Computed values

crystal  system  method  remark  result
a free-standing (001) film of 6 cation layers cut from monoclinic (P21/c) ZrO2  with 1 NH3 taken up on each face per 27 Å² cell  r2SCAN+rVV10  the same calculation in HSE06 missed its lab check; sensitive to the arrangement of H; the k-mesh can miss a band edge  ionisation energy (from the bulk band edge, mean of both faces) 6.51 eV
a free-standing (101) film of 8 cation layers cut from polar orthorhombic (Pca21) HfO2  polar axis c, in-plane lattice relaxed, with areas as cut, bare, faces named by its polarization as cut  one-shot HSE06 on r2SCAN+rVV10 orbitals and geometries  not checked against measurements; the film left that phase as it relaxed, and what it became depends on the search; the k-mesh can miss a band edge  ionisation energy (polarization's positive face) 7.90 eV; ionisation energy (polarization's negative face) 7.90 eV; electron affinity (polarization's positive face) 2.04 eV; electron affinity (polarization's negative face) 2.05 eV; computed band gap (counting any surface states) 5.9 eV
substrate-free Hf0.5Zr0.5O2 film 6 cation layers thick, cut parallel to the (100) plane of the non-polar Pbcn crystal  clean film at a biaxial strain of +3%, Hf planes alternating with Zr planes, indexed to a 4.9 × 5.7 × 5.2 Å bulk cell  r2SCAN+rVV10  not checked against measurements; the k-mesh can miss a band edge  ionisation energy (mean of both faces) 7.77 eV; electron affinity (mean of both faces) 3.19 eV; computed band gap (counting any surface states) 4.6 eV